Formula, Symmetry, System, Functional, Remark, Result
NiAl, Pm-3m, "dissolved Re, rich limits set by the pure elements or spontaneous vacancies, ignoring other compounds", PBEsol on r2SCAN geometries, the same calculation in r2SCAN missed its lab check; this route is in doubt, "equilibrium activation energy of diffusion by Al vacancies, from its most stable site (Ni-rich) 2.87 eV; equilibrium activation energy of diffusion by Al vacancies, from its most stable site (Al-rich) 6.03 eV"
Al2Pt, Fm-3m, "Li solute, Δμ_i ≤ 0 and vacancy E_f ≥ 0 as the only bounds on the rich limits, no limits from other compounds", RPBE on r2SCAN geometries, the same calculation in r2SCAN missed its lab check, "equilibrium activation energy of diffusion by Al vacancies, from its most stable site (Pt-rich) 1.66 eV; equilibrium activation energy of diffusion by Al vacancies, from its most stable site (Al-rich) 2.98 eV"
RhAl, Pm-3m, "dissolved Ru, rich limits set by the pure elements or spontaneous vacancies, ignoring other compounds", DFT-r2SCAN, this method missed its lab check; this route is in doubt, "equilibrium activation energy of diffusion by Al vacancies, from its most stable site (Rh-rich) 3.49 eV; equilibrium activation energy of diffusion by Al vacancies, from its most stable site (Al-rich) 8.84 eV"
AuAl2, Fm-3m, "dissolved Bi, rich limits set by the pure elements or spontaneous vacancies, ignoring other compounds", DFT-r2SCAN, this method missed its lab check; this route is in doubt, "equilibrium activation energy of diffusion by Al vacancies, from its most stable site (Au-rich) 1.70 eV; equilibrium activation energy of diffusion by Al vacancies, from its most stable site (Al-rich) 3.22 eV"
Al3Ni2, P-3m1, "Ta solute, Δμ_i ≤ 0 and vacancy E_f ≥ 0 as the only bounds on the rich limits, no limits from other compounds", RPBE on r2SCAN geometries, the same calculation in r2SCAN missed its lab check, "equilibrium activation energy of diffusion by Al vacancies, from its most stable site (Ni-rich) 2.44 eV; equilibrium activation energy of diffusion by Al vacancies, from its most stable site (Al-rich) 3.43 eV"
Al3Sc, Pm-3m, "Y solute, Δμ_i ≤ 0 and vacancy E_f ≥ 0 as the only bounds on the rich limits, no limits from other compounds", optB86b-vdW on r2SCAN geometries, the same calculation in r2SCAN missed its lab check; this route is in doubt, "equilibrium activation energy of diffusion by Al vacancies, from its most stable site (Al-rich) 5.64 eV; equilibrium activation energy of diffusion by Al vacancies, from its most stable site (Sc-rich) 2.44 eV"
RuAl, Pm-3m, "dissolved Bi, rich limits set by the pure elements or spontaneous vacancies, ignoring other compounds", DFT-r2SCAN, this method missed its lab check; this route is in doubt, "equilibrium activation energy of diffusion by Al vacancies, from its most stable site (Ru-rich) 5.38 eV; equilibrium activation energy of diffusion by Al vacancies, from its most stable site (Al-rich) 8.57 eV"